Simulation summary

DFT (r2SCAN) gives a (001)-oriented surface of stannite SnZnCu<sub>2</sub>S<sub>4</sub> (half a plane of Cu termination above 2 S) a surface energy per unit area of 0.4 J/m^2. DFT (r2SCAN) predicts that a (120)-oriented surface of wurtz-stannite MnCu<sub>2</sub>SiSe<sub>4</sub> (CuSe termination above MnSe and Se) has a surface energy per unit area of 0.2 J/m^2. DFT (r2SCAN) predicts that a (110)-oriented surface of MgCu2-type Al<sub>2</sub>Er (half a plane of Al termination above ErAl) has a surface energy per unit area of 1.5 J/m^2. DFT (r2SCAN) gives a (0001)-oriented surface of scandium iron germanide (ScFe<sub>6</sub>Ge<sub>6</sub>) [P6/mmm, no. 191] (half a plane of Ge termination above Ge) a surface energy per unit area of 1.4 J/m^2. DFT (r2SCAN) predicts that a (101)-oriented surface of Cr<sub>2</sub>LaSi<sub>2</sub>C [P4/mmm, no. 123] (half a plane of CrC termination above Si) has a surface energy per unit area of 1.5 J/m^2. DFT (r2SCAN) gives a (001)-oriented surface of europium chromium arsenide (EuCr<sub>2</sub>As<sub>2</sub>) [I4/mmm, no. 139] (half a plane of Eu termination above As) a surface energy per unit area of 0.8 J/m^2. r2SCAN+U predicts that a (100)-oriented surface of VAgP<sub>2</sub>O<sub>7</sub> [P2<sub>1</sub>/c, no. 14] (O termination above O and P) has a surface energy per unit area of 0.6 J/m^2. DFT (r2SCAN) predicts that a (11-20)-oriented surface of K<sub>3</sub>NaS<sub>2</sub>O<sub>8</sub> [P-3m1, no. 164] (2 O termination above K<sub>3</sub>NaS<sub>2</sub>O<sub>4</sub>) has a surface energy per unit area of 0.4 J/m^2. r2SCAN+U predicts that a (010)-oriented surface of βII-FeLi<sub>2</sub>SiO<sub>4</sub> (2 Li termination above 2 O) has a surface energy per unit area of 0.5 J/m^2. DFT (r2SCAN) gives a (10-12)-oriented surface of calcium copper antimonide (CaCuSb) [P6<sub>3</sub>/mmc, no. 194] (CuSb termination above 2 Ca) a surface energy per unit area of 0.8 J/m^2. DFT (r2SCAN) gives a (110)-oriented surface of Ti-Nb-Bi compound Ti<sub>2</sub>NbBi [P4/mmm, no. 123] (Ti<sub>2</sub>NbBi termination above Ti<sub>2</sub>NbBi) a surface energy per unit area of 1.2 J/m^2. DFT (r2SCAN) gives the (031) surface of La4Zr3O12 [P-1] (ending in La4Zr3O12 over La4Zr3O12) a surface energy per unit area of 1.1 J/m^2.